Crystal, Space group, Method, Remark, Energy of mixing from Al4Co and Al4Ni in the Cmmm structure [meV/atom]
Al12Co2Ni, C2/m, DFT-PBEsol, doubtful: the cell and its end members may not have kept one structure, 24.18